Simulation summary

formula; system; functional; result
third transition state in the aqueous cleavage of the Ge-O bond of Ge(GeH3)(OH)2-OGeH3 (a cluster model of germanium's native oxide) by HF; "3 further explicit waters, etchant at 1 mol/L, associative path; at this point: H transfer"; B3LYP-D4/C-PCM; "germanium–oxygen separation along the bond to the leaving group 1.866 angstrom; imaginary frequency (absolute value) 540 cm⁻¹"
second intermediate in the aqueous cleavage of the Ge-O bond of Ge(OH)F2-OSiH3 (a cluster model of SiGe's oxide) by acid hydrolysis with H3O⁺; "3 further explicit waters, etchant at 1 mol/L, associative path; at this point: adduct"; B3LYP-D4/C-PCM; germanium–oxygen separation along the bond to the leaving group 1.775 angstrom
fifth intermediate in the aqueous cleavage of the Ge-O bond of Ge(OH)3-OGe(OH)3 (a cluster model of GeO2) by oxalic acid; "3 further explicit waters, etchant at 1 mol/L, associative path; at this point: adduct"; B3LYP-D4/C-PCM; germanium–oxygen separation along the bond to the leaving group 2.101 angstrom
first transition state for acid hydrolysis with H3O⁺ of the Ge-O bond between Ge(OH)3 and OGe(OH)3 in a GeO2 cluster model, in water; "no further explicit waters, etchant at 1 mol/L, associative path; at this point: Ge-O forms and H transfer"; B3LYP-D4/C-PCM; "germanium–oxygen separation along the bond to the leaving group 1.882 angstrom; imaginary frequency (absolute value) 83 cm⁻¹; r(Ge–O, forming) 2.446 angstrom; bond angle between the attacking and departing groups 71 °"